Relaxed structures from a DFT study of interstitial H near the interface of Al2O3 on In-terminated InAs(001)

They can include metastable forms and reference structures, such as a clean host or a free molecule. Learned potentials proposed many of the starting structures, and made any amorphous part.

A periodic cell (Al62As40H3In48O104, charge +1), relaxed in r2SCAN:
257
Lattice="12.2171 0 0 0 12.2171 0 -0.1269 -0.2775 28.9809" pbc="T T T"
In 3.28 5.427 0
O 10.118 10.035 0.015
In 2.692 0.175 0.318
In 11.927 9.029 0.436
In 8.944 6.121 0.522
In 6.289 8.715 0.473
In 6.163 2.958 0.571
In 9.188 11.859 0.608
As 1.375 4.175 1.414
As 4.432 7.297 1.627
As 1.449 10.561 1.746
As 10.722 1.325 1.894
As 4.405 1.484 1.854
As 10.638 7.4 2.033
As 7.372 10.591 1.951
As 7.546 4.555 2.088
In 0.07 5.779 3.191
In 2.99 8.951 3.165
In 9.154 2.924 3.345
In 2.855 3.02 3.297
In 9.027 9.025 3.323
In 0.02 12.039 3.408
In 5.894 12.14 3.414
In 5.904 6.02 3.454
As 7.553 1.401 4.849
As 1.5 7.411 4.764
As 4.443 10.467 4.843
As 10.582 10.54 4.845
As 1.473 1.426 4.896
As 4.403 4.44 4.924
As 10.709 4.416 4.86
As 7.517 7.531 4.903
In 12.057 8.867 6.235
In 9.095 5.948 6.315
In 3.037 12.111 6.333
In 6.016 2.914 6.377
In 12.132 2.886 6.435
In 6.052 9.076 6.421
In 9.062 12.072 6.38
In 2.924 5.972 6.459
As 1.19 10.712 7.651
As 4.529 1.359 7.936
As 10.549 1.404 7.931
As 7.574 4.436 7.879
As 4.595 7.443 7.923
As 10.598 7.434 7.913
As 1.433 4.404 7.971
As 7.569 10.567 7.971
H 2.051 9.839 8.562
In 9.083 8.976 9.448
In 2.989 2.88 9.459
In 9.05 2.94 9.462
In 6.099 5.896 9.494
In 12.073 5.875 9.467
In 6.078 12.113 9.502
In 12.038 12.111 9.467
In 3.393 8.749 9.794
As 1.463 7.43 10.892
As 1.42 1.364 10.973
As 7.561 1.455 11.048
As 4.535 4.358 10.994
As 7.587 7.46 11.024
As 10.605 10.518 10.964
As 10.567 4.377 11.082
As 4.555 10.654 11.108
In 2.964 5.901 12.442
In 0.038 9.03 12.389
In 9.11 12.093 12.486
In 2.93 -0.038 12.611
In 12.1 2.799 12.582
In 9.109 5.979 12.633
In 6.074 8.997 12.574
In 6.02 2.908 12.664
As 4.385 7.492 13.927
As 10.849 7.495 13.899
As 1.439 4.399 13.996
As 1.403 10.574 14.018
As 7.518 10.673 13.977
As 10.651 1.222 14.197
As 4.462 1.391 14.231
As 7.465 4.534 14.208
In 9.227 9.14 15.175
In 8.777 2.597 15.387
In 0.016 5.945 15.537
In 3.197 3.287 15.56
H 8.237 7.704 15.615
In 2.929 9.126 15.556
In 5.737 6 15.671
In 5.88 11.885 15.742
In 11.986 11.691 15.772
O 7.196 1.337 16.012
O 4.743 10.085 16.118
O 11.009 9.895 16.273
O 4.01 5.017 16.531
O 10.887 5.102 16.739
O 6.403 7.554 16.93
O 1.394 6.721 16.988
O 3.794 7.703 17.137
O 1.196 0.067 17.233
Al 5.179 8.77 17.223
O 8.331 9.796 17.281
O 2.383 2.608 17.355
O 8.932 2.67 17.43
O 1.745 9.622 17.488
Al 3.035 6.113 17.613
O 9.749 7.713 17.586
Al 7.963 8.06 17.609
Al 9.793 5.935 17.731
Al 7.254 1.365 17.783
O 11.451 1.748 17.782
O 8.141 5.333 17.79
O 6.001 0.086 17.946
Al 0.923 1.674 17.943
Al 10.723 9.195 17.864
Al 1.314 8.072 18.14
Al 1.855 11.138 18.401
O 8.651 0.463 18.45
Al 8.671 10.957 18.541
Al 8.205 3.787 18.576
O 5.728 9.637 18.608
Al 9.978 1.752 18.717
O 6.712 2.799 18.737
O 10.434 10.674 18.806
O 11.988 8.463 18.924
O 3.427 11.468 18.928
Al 2.926 3.134 18.978
O 2.6 4.872 18.963
Al 5.104 11.241 19.009
O 2.433 7.351 19.297
O 7.575 7.698 19.334
O 5.509 5.136 19.436
O 10.001 5.874 19.476
O 1.582 2.125 19.604
O 9.192 3.042 19.865
Al 6.365 6.513 19.916
O 0.782 11.531 19.887
O 8.039 10.224 19.964
O 4.222 2.644 20.096
Al 5.787 3.549 20.058
Al 6.569 9.171 20.211
Al 11.19 11.519 20.164
O 10.611 0.945 20.312
O 0.224 6.192 20.335
O 5.262 7.838 20.348
Al 1.933 5.697 20.433
O 11.539 3.403 20.463
Al 11.123 5.05 20.535
Al 3.552 7.922 20.545
Al 11.634 7.834 20.58
Al 9.054 6.629 20.827
O 5.545 10.789 20.775
Al 0.816 2.802 21.045
O 9.891 8.171 20.953
O 2.969 9.428 21.236
O 7.456 6.085 21.259
Al 1.536 -0.053 21.423
Al 10.086 2.407 21.367
Al 8.928 9.745 21.442
O 3.087 6.52 21.501
O 10.607 10.543 21.535
O 3.292 0.091 21.626
O 6.689 3.595 21.583
O 1.707 4.233 21.576
O 5.921 1.095 21.662
Al 4.22 1.651 21.651
O 10.112 5.546 21.872
O 7.354 8.817 21.942
Al 4.084 10.657 21.936
O 0.302 8.288 21.975
O 0.829 1.407 22.11
Al 6.595 11.751 22.253
O 8.766 1.692 22.354
O 8.275 11.181 22.351
Al 1.661 9.346 22.521
O 0.844 10.943 22.475
Al 7.069 2.187 22.61
Al 7.083 5.16 22.729
O 3.824 2.712 22.942
O 10.992 2.987 22.916
O 5.275 5.183 22.997
Al 4.029 6.424 22.965
Al 11.421 10.778 23.109
O 4.824 7.937 23.155
O 5.36 10.947 23.182
Al 8.98 0.217 23.449
Al 1.496 4.588 23.357
O 0.127 5.627 23.41
Al 6.536 8.169 23.392
O 10.853 0.231 23.512
O 8.468 4.356 23.518
Al 10.437 4.984 23.586
O 3.017 10.404 23.601
Al 12.072 1.71 23.651
O 7.154 0.594 23.793
Al 0.016 7.443 23.797
Al 4.788 3.747 23.918
O 1.793 8.235 23.852
O 2.839 5.581 24.038
O 7.227 6.633 23.984
O 6.342 2.869 24.189
O 11.495 9.38 24.183
O 1.071 3.151 24.279
O 10.469 6.748 24.3
Al 4.26 11.332 24.454
O 8.941 11.355 24.948
O 6.579 9.095 24.973
O 4.492 0.708 25.065
Al 8.346 3.641 25.121
Al 2.688 9.181 25.07
O 0.651 0.903 25.234
Al 6.491 1.297 25.336
O 10.081 4.148 25.333
Al 7.498 10.485 25.535
O 4.509 4.535 25.551
Al 3.402 5.955 25.717
O 0.364 7.521 25.693
Al 7.338 6.421 25.775
O 3.586 7.753 25.775
O 4.219 10.169 25.785
O 8.179 2.021 25.898
Al 1.32 2.468 25.879
Al 12.002 9.279 25.903
Al 10.473 6.918 26.033
O 1.452 10.149 26.013
O 7.27 4.641 26.16
Al 5.219 8.446 26.177
O 6.459 11.752 26.227
O 11.403 10.925 26.416
Al 0.7 11.783 26.408
O 8.768 7.134 26.495
Al 9.723 11.192 26.539
Al 4.106 1.412 26.64
O 5.87 6.885 26.575
O 5.655 2.261 26.729
O 2.77 2.406 26.755
Al 5.678 4.064 26.771
Al 10.904 4.04 26.866
O 8.445 9.984 26.929
O 0.175 3.12 27.02
O 10.759 8.45 26.976
O 2.292 5.641 27.051
O 11.405 5.719 27.077
Al 5.121 10.993 27.117
Al 0.765 6.597 27.169
Al 8.735 1.795 27.598
O 4.054 -0.013 27.749
O 9.552 0.238 27.694
O 5.516 9.411 27.722
Al 9.103 8.585 27.767
O 10.052 2.919 27.946
O 0.966 0.355 27.994
H 9.078 5.037 28.031
O 5.03 4.267 28.404
O 0.986 7.574 28.549
O 7.567 1.544 28.848
In 11.923 2.022 28.792
O 8.023 7.739 28.939

A periodic cell (Al62As40H3In48O104, charge +1), relaxed in r2SCAN:
257
Lattice="12.2171 0 0 0 12.2171 0 -0.1269 -0.2775 28.9809" pbc="T T T"
In 3.288 5.42 -0.003
O 10.116 10.039 0.027
In 2.698 0.171 0.321
In 11.936 9.039 0.417
In 8.937 6.115 0.509
In 6.3 8.725 0.475
In 6.169 2.95 0.57
In 9.182 11.869 0.602
As 1.399 4.157 1.424
As 4.439 7.303 1.616
As 1.452 10.56 1.748
As 10.736 1.32 1.89
As 4.416 1.476 1.857
As 10.649 7.39 2.003
As 7.385 10.594 1.966
As 7.553 4.55 2.092
In 0.1 5.799 3.159
In 3.015 8.964 3.164
In 9.162 2.904 3.335
In 2.874 3.001 3.321
In 9.079 9.036 3.301
In 5.895 6.016 3.442
In 0.039 12.052 3.417
In 5.9 12.141 3.433
As 1.542 7.391 4.745
As 10.768 4.391 4.844
As 1.493 1.41 4.925
As 7.568 1.403 4.864
As 4.419 4.437 4.934
As 7.506 7.584 4.875
As 4.441 10.48 4.854
As 10.595 10.557 4.853
In 8.919 5.762 6.08
In -0.008 8.979 6.18
In 6.026 2.911 6.397
In 2.995 12.055 6.411
In 9.061 12.065 6.408
In 12.154 2.854 6.476
In 2.961 5.98 6.479
In 5.999 9.056 6.456
As 4.529 1.361 7.937
As 7.583 4.46 7.927
As 1.427 10.502 7.858
As 10.58 1.358 7.951
As 1.438 4.411 7.976
As 4.529 7.49 7.971
As 10.696 7.532 8.024
As 7.528 10.577 7.97
H 11.672 8.511 8.678
In 3.004 9.067 9.43
In 12.117 12.012 9.421
In 2.981 2.869 9.466
In 9.076 2.902 9.475
In 6.037 5.95 9.508
In 8.988 9.016 9.514
In 6.029 12.102 9.542
In 12.107 5.815 9.572
As 1.504 7.449 10.858
As 1.409 1.344 10.963
As 7.552 1.446 11.048
As 4.534 4.349 10.994
As 10.6 10.524 10.967
As 4.469 10.589 11.035
As 10.546 4.344 11.121
As 7.556 7.444 11.058
In 2.979 5.936 12.413
In 0.027 8.986 12.362
In 6 9.009 12.533
In 9.11 12.094 12.493
In 2.954 -0.055 12.572
In 12.112 2.773 12.598
In 6.013 2.898 12.668
In 9.102 5.975 12.66
As 4.385 7.487 13.941
As 10.835 7.5 13.916
As 7.486 10.662 13.944
As 1.448 4.416 13.971
As 1.403 10.558 13.979
As 10.652 1.211 14.209
As 4.45 1.381 14.227
As 7.457 4.522 14.214
In 9.2 9.151 15.172
In 8.778 2.589 15.39
In 3.188 3.288 15.545
In 0.014 5.934 15.533
In 2.923 9.13 15.543
H 8.224 7.706 15.625
In 5.739 5.995 15.675
In 12.006 11.662 15.744
In 5.882 11.879 15.735
O 7.196 1.331 16.013
O 4.733 10.085 16.122
O 10.995 9.893 16.267
O 4.008 5.012 16.527
O 10.878 5.108 16.738
O 6.389 7.55 16.94
O 1.388 6.712 16.989
O 3.778 7.703 17.146
O 1.183 0.068 17.229
Al 5.165 8.768 17.226
O 2.38 2.611 17.348
O 8.305 9.805 17.272
O 8.926 2.671 17.432
O 1.735 9.624 17.481
Al 3.031 6.105 17.602
O 9.739 7.721 17.591
Al 7.952 8.067 17.607
Al 9.787 5.942 17.733
Al 7.25 1.363 17.785
O 11.45 1.772 17.791
O 8.136 5.336 17.797
O 5.998 0.083 17.946
Al 0.92 1.678 17.936
Al 10.728 9.193 17.86
Al 1.317 8.071 18.135
Al 1.848 11.14 18.396
O 8.65 0.464 18.453
Al 8.665 10.958 18.536
Al 8.201 3.788 18.577
O 5.712 9.633 18.613
Al 9.975 1.756 18.717
O 6.709 2.797 18.741
O 10.427 10.67 18.804
O 11.989 8.46 18.921
O 3.418 11.469 18.93
Al 2.927 3.135 18.971
O 2.601 4.874 18.961
Al 5.096 11.241 19.006
O 2.422 7.356 19.307
O 7.569 7.705 19.333
O 5.508 5.137 19.44
O 10.003 5.88 19.477
O 1.584 2.125 19.599
O 9.192 3.049 19.867
Al 6.365 6.515 19.915
O 0.776 11.53 19.885
O 8.034 10.226 19.962
O 4.22 2.647 20.097
Al 5.785 3.549 20.06
Al 6.565 9.172 20.21
Al 11.184 11.52 20.159
O 10.606 0.946 20.314
O 0.224 6.19 20.34
Al 1.935 5.702 20.429
O 5.261 7.837 20.359
O 11.539 3.403 20.473
Al 11.122 5.05 20.534
Al 3.55 7.924 20.545
Al 11.635 7.833 20.578
Al 9.056 6.63 20.83
O 5.542 10.794 20.775
Al 0.822 2.803 21.039
O 9.892 8.173 20.957
O 2.971 9.429 21.242
O 7.457 6.087 21.259
Al 1.532 -0.052 21.418
Al 10.087 2.41 21.367
Al 8.926 9.747 21.439
O 3.089 6.522 21.504
O 10.606 10.546 21.534
O 3.289 0.094 21.628
O 6.687 3.597 21.586
O 1.712 4.233 21.573
O 5.919 1.098 21.665
Al 4.218 1.655 21.651
O 10.113 5.546 21.874
O 7.352 8.821 21.944
Al 4.083 10.662 21.936
O 0.301 8.287 21.977
O 0.828 1.409 22.108
Al 6.594 11.751 22.249
O 8.274 11.184 22.349
O 8.765 1.695 22.354
Al 1.661 9.346 22.523
O 0.845 10.944 22.474
Al 7.068 2.189 22.612
Al 7.087 5.162 22.728
O 3.826 2.713 22.947
O 10.988 2.99 22.926
O 5.279 5.186 23.002
Al 4.033 6.426 22.965
Al 11.421 10.779 23.107
O 4.825 7.938 23.171
O 5.36 10.95 23.183
Al 8.981 0.22 23.445
Al 1.501 4.587 23.353
O 0.131 5.626 23.411
Al 6.539 8.172 23.394
O 10.855 0.233 23.512
O 8.469 4.357 23.52
Al 12.073 1.712 23.649
Al 10.441 4.979 23.586
O 3.016 10.407 23.606
O 7.156 0.596 23.796
Al 0.016 7.44 23.794
Al 4.791 3.75 23.92
O 1.792 8.237 23.856
O 2.843 5.581 24.039
O 7.233 6.637 23.984
O 6.344 2.87 24.195
O 11.495 9.383 24.186
O 1.076 3.151 24.277
O 10.473 6.747 24.302
Al 4.261 11.334 24.454
O 8.945 11.359 24.946
O 6.584 9.099 24.976
O 4.497 0.709 25.071
Al 8.348 3.643 25.122
Al 2.693 9.182 25.07
O 0.656 0.903 25.235
Al 6.495 1.299 25.338
O 10.082 4.15 25.336
Al 7.503 10.488 25.536
O 4.513 4.537 25.556
Al 3.405 5.956 25.716
O 0.361 7.519 25.695
Al 7.346 6.427 25.775
O 3.588 7.754 25.782
O 4.224 10.17 25.786
O 8.182 2.025 25.904
Al 1.326 2.469 25.876
Al 12.007 9.281 25.902
Al 10.483 6.921 26.035
O 1.457 10.148 26.017
O 7.274 4.646 26.161
Al 5.223 8.448 26.178
O 6.466 11.755 26.232
O 11.409 10.925 26.419
Al 0.706 11.783 26.408
O 8.777 7.141 26.498
Al 9.729 11.199 26.534
Al 4.11 1.414 26.644
O 5.88 6.89 26.578
O 5.661 2.262 26.736
O 2.773 2.408 26.758
Al 5.685 4.067 26.772
Al 10.91 4.042 26.866
O 8.455 9.989 26.93
O 0.18 3.121 27.017
O 10.77 8.452 26.989
O 2.296 5.638 27.052
O 11.408 5.72 27.085
Al 5.125 10.996 27.117
Al 0.77 6.595 27.171
Al 8.744 1.799 27.599
O 9.564 0.244 27.691
O 5.521 9.415 27.725
O 4.059 -0.011 27.753
Al 9.109 8.59 27.769
O 0.972 0.355 27.996
O 10.059 2.924 27.952
H 9.057 5.029 28.018
O 5.041 4.267 28.408
O 0.998 7.57 28.553
In 11.933 2.024 28.788
O 7.582 1.537 28.856
O 8.03 7.742 28.942

A periodic cell (Al62As40H3In48O104, charge +1), relaxed in r2SCAN:
257
Lattice="12.2171 0 0 0 12.2171 0 -0.1269 -0.2775 28.9809" pbc="T T T"
In 3.278 5.409 -0.001
O 10.102 10.034 0.025
In 2.694 0.173 0.315
In 11.915 9.019 0.412
In 8.943 6.114 0.516
In 6.284 8.702 0.468
In 6.165 2.942 0.57
In 9.172 11.864 0.608
As 1.377 4.146 1.419
As 4.434 7.281 1.624
As 1.444 10.549 1.723
As 10.721 1.315 1.901
As 4.407 1.466 1.862
As 10.643 7.389 2.021
As 7.375 10.567 1.962
As 7.55 4.54 2.081
In 2.96 8.924 3.137
In 0.065 5.76 3.183
In 2.86 3.002 3.31
In 9.042 9.004 3.333
In 9.153 2.913 3.354
In 0.008 11.998 3.394
In 5.901 12.12 3.42
In 5.908 6.002 3.451
As 1.507 7.383 4.747
As 4.433 10.418 4.85
As 1.427 1.405 4.909
As 7.552 1.389 4.858
As 4.408 4.425 4.927
As 10.705 4.411 4.861
As 7.518 7.517 4.899
As 10.589 10.527 4.859
In 3.22 0.055 6.204
In 12.094 8.863 6.222
In 9.091 5.942 6.329
In 6.04 2.927 6.388
In 9.067 12.062 6.393
In 12.131 2.917 6.468
In 2.961 5.989 6.461
In 6.06 9.033 6.451
As 10.555 1.406 7.926
As 7.567 4.451 7.902
As 10.602 7.435 7.897
As 4.553 1.385 7.991
As 1.436 4.443 7.973
As 4.569 7.47 7.95
As 1.301 10.371 7.981
As 7.564 10.568 7.973
H 0.464 9.514 8.924
In 9.104 8.991 9.445
In 12.077 -0.067 9.46
In 2.969 2.922 9.477
In 9.057 2.946 9.474
In 6.077 5.936 9.507
In 12.087 5.922 9.499
In 3.135 9.035 9.474
In 6.084 12.086 9.553
As 1.529 7.467 10.849
As 1.433 1.389 10.991
As 4.547 4.366 11.003
As 7.601 7.474 11.019
As 10.621 10.55 10.956
As 7.57 1.459 11.056
As 10.573 4.392 11.08
As 4.509 10.618 11.064
In 0.051 9.01 12.35
In 2.969 5.935 12.417
In 6.041 8.999 12.528
In 9.111 12.088 12.495
In 2.961 -0.043 12.592
In 12.098 2.818 12.595
In 9.112 5.989 12.635
In 6.023 2.908 12.672
As 4.391 7.497 13.925
As 10.85 7.516 13.893
As 1.448 4.426 13.984
As 1.409 10.57 13.989
As 7.497 10.662 13.954
As 10.654 1.224 14.199
As 4.463 1.394 14.234
As 7.471 4.538 14.208
In 9.217 9.151 15.17
In 8.78 2.599 15.389
In 0.013 5.956 15.53
In 2.931 9.135 15.542
In 3.192 3.295 15.55
H 8.247 7.704 15.624
In 5.736 6.005 15.664
In 12.004 11.678 15.748
In 5.89 11.883 15.738
O 7.2 1.337 16.013
O 4.739 10.092 16.121
O 11.003 9.901 16.27
O 4.012 5.019 16.528
O 10.878 5.123 16.733
O 6.398 7.559 16.926
O 1.391 6.72 16.989
O 3.786 7.707 17.135
O 1.187 0.071 17.231
Al 5.172 8.773 17.221
O 2.384 2.612 17.349
O 8.306 9.812 17.27
O 8.931 2.676 17.432
O 1.743 9.629 17.484
Al 3.034 6.113 17.605
O 9.743 7.73 17.597
Al 7.956 8.075 17.605
Al 9.79 5.95 17.736
Al 7.255 1.367 17.785
O 11.453 1.772 17.79
O 8.14 5.341 17.805
O 6.005 0.084 17.947
Al 0.923 1.681 17.938
Al 10.735 9.199 17.863
Al 1.322 8.076 18.137
Al 1.852 11.144 18.398
O 8.654 0.468 18.453
Al 8.666 10.961 18.536
Al 8.205 3.791 18.579
O 5.71 9.635 18.613
Al 9.978 1.759 18.718
O 6.713 2.8 18.741
O 10.428 10.673 18.806
O 11.995 8.465 18.924
O 3.422 11.479 18.931
Al 2.93 3.136 18.973
O 2.603 4.874 18.961
Al 5.098 11.245 19.006
O 2.433 7.354 19.299
O 7.566 7.71 19.328
O 5.509 5.139 19.441
O 10.011 5.885 19.48
O 1.587 2.126 19.601
O 9.196 3.051 19.868
Al 6.37 6.516 19.913
O 0.779 11.532 19.887
O 8.035 10.228 19.962
O 4.223 2.647 20.097
Al 5.787 3.551 20.06
Al 6.566 9.172 20.208
Al 11.186 11.522 20.162
O 10.609 0.948 20.314
O 0.229 6.192 20.34
Al 1.938 5.698 20.431
O 5.264 7.837 20.36
O 11.543 3.403 20.474
Al 11.128 5.05 20.535
Al 3.554 7.923 20.545
Al 11.637 7.834 20.578
Al 9.062 6.627 20.837
O 5.543 10.795 20.775
Al 0.825 2.801 21.041
O 9.893 8.172 20.96
O 2.97 9.428 21.24
O 7.461 6.087 21.257
Al 1.533 -0.053 21.422
Al 10.089 2.411 21.369
Al 8.926 9.747 21.439
O 3.089 6.523 21.504
O 10.606 10.546 21.534
O 3.29 0.093 21.63
O 6.689 3.597 21.586
O 1.714 4.232 21.576
O 5.92 1.098 21.664
Al 4.22 1.654 21.651
O 10.116 5.54 21.876
O 7.352 8.821 21.943
Al 4.083 10.66 21.935
O 0.301 8.287 21.977
O 0.829 1.408 22.11
Al 6.594 11.751 22.249
O 8.766 1.694 22.354
O 8.274 11.183 22.35
Al 1.661 9.344 22.523
O 0.844 10.942 22.476
Al 7.069 2.188 22.611
Al 7.087 5.162 22.726
O 3.827 2.712 22.946
O 10.988 2.99 22.928
O 5.279 5.185 23
Al 4.032 6.425 22.965
Al 11.42 10.776 23.108
O 4.824 7.937 23.169
O 5.36 10.949 23.182
Al 8.981 0.219 23.446
Al 1.501 4.585 23.356
O 0.131 5.623 23.412
Al 6.538 8.171 23.392
O 10.855 0.231 23.512
O 8.468 4.356 23.521
Al 10.441 4.973 23.589
O 3.016 10.403 23.605
Al 12.073 1.71 23.652
O 7.155 0.595 23.795
Al 0.015 7.437 23.795
Al 4.791 3.749 23.919
O 1.79 8.234 23.857
O 2.844 5.579 24.039
O 7.231 6.635 23.983
O 6.345 2.87 24.194
O 11.491 9.379 24.186
O 1.075 3.149 24.282
O 10.472 6.741 24.303
Al 4.259 11.332 24.453
O 8.944 11.359 24.947
O 6.581 9.097 24.974
O 4.493 0.708 25.068
Al 8.343 3.639 25.123
Al 2.691 9.18 25.07
O 0.652 0.9 25.236
Al 6.492 1.296 25.337
O 10.078 4.145 25.34
Al 7.5 10.487 25.533
O 4.511 4.534 25.555
Al 3.403 5.953 25.717
O 0.359 7.516 25.697
Al 7.343 6.423 25.774
O 3.585 7.751 25.782
O 4.221 10.168 25.785
O 8.178 2.021 25.905
Al 1.319 2.466 25.882
Al 12.003 9.276 25.903
Al 10.48 6.915 26.036
O 1.454 10.144 26.016
O 7.27 4.643 26.163
Al 5.22 8.446 26.175
O 6.462 11.752 26.229
O 11.404 10.92 26.419
Al 0.701 11.779 26.407
O 8.773 7.138 26.494
Al 9.725 11.194 26.537
Al 4.106 1.412 26.641
O 5.876 6.888 26.577
O 5.657 2.259 26.734
O 2.768 2.403 26.762
Al 5.681 4.063 26.774
Al 10.9 4.036 26.872
O 8.449 9.984 26.926
O 0.169 3.11 27.023
O 10.766 8.446 26.992
O 2.293 5.632 27.05
O 11.407 5.713 27.083
Al 5.123 10.993 27.116
Al 0.768 6.588 27.171
Al 8.735 1.789 27.601
O 9.564 0.239 27.695
O 5.516 9.411 27.724
O 4.057 -0.013 27.751
Al 9.099 8.584 27.767
O 0.966 0.349 27.994
O 10.047 2.918 27.957
H 9.071 5.037 28.021
O 5.032 4.257 28.409
O 0.992 7.559 28.555
In 11.915 2.006 28.79
O 7.569 1.515 28.852
O 8.02 7.734 28.938
